First-principles data

formula & space group & system & theory & remark & result \\
\hline
m-ZrO2 & - & defect pair of gallium substituting for zirconium and tantalum substituting for zirconium, charge +1, spin 1/2, about C1 symmetry, nucleus: Zr with 7 O at 2.04 to 2.27 Å, 2.27 Å from the atom with the most spin & hybrid DFT (HSE06) & a lower, rearranged state exists & ⁹¹Zr nuclear quadrupole coupling constant (NQCC) -34.2 MHz; ηQ 0.24; atomic spin population (Voronoi partitioning) -0.013 electrons; s-orbital spin population in the atom's PAW sphere -0.002 electrons; Np↑ − Np↓ in the atom's PAW sphere -0.001 electrons; d-projected spin magnetization within the atom's PAW sphere -0.009 electrons \\
uncovered (110) face of molybdenum & - & surface Mo atom (bonded to 10 Mo, and to O and C of the adsorbate; level with the adsorbate-free surface's top heavy atom; one of 2 alike) beside intact adsorbed Co(CO)3(NO), adsorbed at a surface density of 0.89 × 10¹⁴ per cm² & r2SCAN on r2SCAN+rVV10 geometries & - & Bader atomic charge q(Mo) in the electronic ground state 0.29 e; q_Bader(Mo) with the core hole (hole charge included) -0.15 e \\
Zn2SnO4 (P4122) with 12.5% of the Zn sites occupied by Ce (3.1×10²¹ cm⁻³) & - & r2SCAN cell dimensions of the dopant-free crystal, periodic neutral dopants on 4-coordinate sites with O ligands, spin-orbit effects excluded & LAK on r2SCAN geometries & not checked against measurements & electron Fermi energy referenced to the conduction band edge 1.762 eV \\
interstitial oxygen near the interface between amorphous HfO2 and the underlying amorphous In2O3 & - & interface 1, 2.4 Å into a-HfO2, bonds to 1 Hf + 2 O (q = +2) and to 2 Hf + 2 In (q = -2) & DFT (r2SCAN) & one site in one model; the glass itself may hold the carrier; the defect moves or rebonds away from this site; the same calculation in HSE06 missed its lab check & E(+1/0) − EV, with EV of amorphous In2O3 0.15 eV; E(0/-2) − EV, with EV of amorphous In2O3 0.69 eV \\
Al2Ca & Fd-3m, No. 227 & defect pair of interstitial nitrogen and a missing calcium atom & RPBE & not checked against measurements; a host atom left its site as it relaxed & formation energy relative to the most stable N site in the extreme Al-rich limit, where a native defect has zero formation energy 0.64 eV; formation energy relative to the most stable N site in the extreme Ca-rich limit, where a native defect has zero formation energy 2.59 eV; defect formation energy relative to the lowest-energy N site, with chemical potentials halfway between their extremes 1.61 eV \\
α-cristobalite SiO2(101) with 4.9 single silanols per nm² & - & reaction O-Sb(OEt)2* + H2S → O-Sb(OEt)(SH)* + EtOH (co-reactant's ligand exchange; following O-H* + Sb(OEt)3 → O-Sb(OEt)2* + EtOH; the grafted Sb is bonded to one O of the surface), 1.63 nm² cell & r2SCAN+rVV10 & not checked against measurements & adsorption energy before reaction, E(adsorbed) − E(separated) -0.44 eV; reaction energy with both reactants and products at infinite separation 0.03 eV; pre-desorption reaction energy, from separated reactants to adsorbed products -0.10 eV; desorption energy of the gas-phase product 0.13 eV \\
aqueous-phase reaction of F⁻ with Si(SiH3)F2-SiH3 (Si cluster model) that breaks the Si-Si bond & - & with 2 extra explicit water molecules and 1 M etchant, via an associative route & LC-ωPBE-D3(BJ)/SMD//B3LYP-D4 & this method missed its lab check; the change with temperature is unreliable & log10 of the reaction rate per bond in 1/s from the Eyring equation at 80 °C with 1 M etchant 1.4 \\
wurtzite AlN & - & yttrium substituting for aluminum, charge +1, spin 1/2, about Cs symmetry, nucleus: N with 4 Al at 1.85 to 1.91 Å, 2.78 Å from the atom with the most spin, mean of 2 alike & DD-PBE0 on HSE06 geometries & - & isotropic part of the nitrogen-14 hyperfine tensor 2.88 MHz; dipolar hyperfine coupling T of ¹⁴N (A∥ = A_iso + 2T) 3.89 MHz; ¹⁴N NQCC 0.20 MHz; atomic spin population (Voronoi partitioning) 0.068 electrons \\
wurtzite ZnO & - & technetium substituting for zinc, spin-polarized, total moment 3 μB at charge state +2 and 4 μB at charge state +1, not the lowest-energy structure but a metastable one at charge state +2 & DD-r2SCAN & from an extrapolated curve; such barriers missed their lab check, and real ones can be far lower & classical hole capture barrier at charge +1 from the configuration coordinate diagram 0.27 eV \\
decomposition of adsorbed Co(CH2CHCH2)(CO)2 to adsorbed Co(CO)2 and adsorbed CH2CHCH2 on Co/Si-terminated CoSi2(110) & - & - & RPBE//rev-vdW-DF2 & this method puts whole depositions too far uphill & reaction energy with each species adsorbed separately -0.35 eV \\
fluorinated TiO2 anatase (101), 5.2 terminal and 5.2 bridging F atoms per nm² & - & etch step *TiF2 + HF(g) → *TiF2-F + H (on 1 O) (HF splitting its H-F bond), simulation box with 1.16 nm² in-plane area & transition-state theory on HSE06-D3(BJ)//r2SCAN+rVV10 & not checked against measurements & log10 of the forward rate per vacant site (s⁻¹) from the gas at a reactant partial pressure of 1 Torr and 25 °C -16.8; log10 of the forward rate per vacant site (s⁻¹) from the gas at a reactant partial pressure of 1 Torr and 250 °C -8.7; log10 of the forward rate per vacant site (s⁻¹) from the gas at a reactant partial pressure of 1 Torr and 600 °C -4.3; log base 10 of the per-second reaction rate constant of the adsorbed species at 25 °C -10.1; log base 10 of the per-second reaction rate constant of the adsorbed species at 250 °C -0.9 \\
wz-CdSe (P6_3mc) with 1.39% Cl substitution on the Se sublattice, 2.4×10²⁰ cm⁻³ & - & periodic doping, neutral charge state, lattice vectors held at pristine r2SCAN+rVV10 values, SOC off & TASK on r2SCAN geometries & not checked against measurements & height of the Fermi level above the conduction band bottom in the undoped crystal with the same free-electron density and a uniform neutralising background 0.687 eV \\